Computed values

monoclinic AlGaInO₆Sc [Cm] / PBEsol / shortest center-to-vertex distance in the O coordination polyhedron 1.800 Å / maximum distance from O to its first-shell neighbors 2.132 Å